With mBEEF, we obtain for a two-dimensional structure of trigonal PtLaI (P-3m1) (2 monolayers) a theoretical electronic band gap of 1.37 eV.